DFT results

NiAs-type CoSb by r2SCAN → quadrupole coupling size (Sb) 143 MHz, highest NQR line (Sb) 42.9 MHz
Zr6CuIn2 in P-62m by r2SCAN → elastic constant (C11) 178 GPa, elastic constant (C12) 75.7 GPa, elastic constant (C13) 73.3 GPa, elastic constant (C33) 158 GPa, elastic constant (C44) 56.6 GPa
AgSn4Se5 in I4/m by r2SCAN+rVV10 → mean Bader basin volume (Ag) 20.5 Å³, mean Bader basin volume (Sn) 22.2 Å³, mean Bader basin volume (Se) 28.5 Å³
BaFe4Ti2O11 in C2/c by r2SCAN+U → net magnetic moment 0.00 μB per atom
BaCePt2As2 in P-3m1 by r2SCAN → states at Fermi level with spin-orbit coupling 0.85 per eV per atom
SrZn11 in I41/amd by r2SCAN → states at the Fermi level 0.16 per eV per atom
ScUBr6 in C2/m by r2SCAN+rVV10 shifted to the HSE06 gap → refractive index at 589 nm (at 56° from a) 2.23, refractive index at 589 nm (at 30° from b) 2.02, refractive index at 589 nm (at 33° from c) 2.70
Sr2PdPt3Ga4 in P-4m2 by r2SCAN → unscreened plasma energy of free electrons 4.41 eV, least unscreened plasma energy over polarisations 3.09 eV, lowest plasmon 12.50 eV, plasmonic quality −ε1/ε2 at 633 nm 0.67, sunlight absorbed by an opaque piece 33 %, daylight through a 10 nm film 34 %